Simulation summary

beta-Ga2O3, vacant gallium site, charge -1, spin 1, on the Ga site with 4 O at a mean 1.84 Å, about C2h symmetry, nucleus: Ga with 6 O at 1.97 to 2.03 Å, part of the defect, 3.72 Å from the atom with the most spin by PBEsol on HSE06 geometries → quadrupole coupling eQVzz/h of ⁶⁹Ga 18.9 MHz, net spin on the atom (in its Voronoi cell) -0.002 electrons
alpha-GaN, titanium interstitial, charge +1, spin 3/2, about C3v symmetry, nucleus: Ga with 4 N at 1.92 to 1.95 Å, 4.08 Å from the atom with the most spin, mean of 3 alike by PBEsol on HSE06 geometries (remark: the ground state is unsure) → quadrupole coupling eQVzz/h of ⁶⁹Ga 4.73 MHz, net spin on the atom (in its Voronoi cell) 0.010 electrons
monoclinic InGaZnO4 (#10), pair made of the hydrogen interstitial and the oxygen self-interstitial, Ga and Zn ordered in rows, charge 0, spin 1/2, about C1 symmetry, nucleus: Ga with 5 O at 1.84 to 2.17 Å, 3.58 Å from the atom with the most spin by DFT-HSE06 (remark: this charge is never the stable one) → quadrupole coupling eQVzz/h of ⁶⁹Ga 13.0 MHz, field-gradient asymmetry η 0.49, net spin on the atom (in its Voronoi cell) 0.001 electrons, net s spin on the atom (in its PAW sphere) -0.001 electrons, net d spin on the atom (in its PAW sphere) 0.002 electrons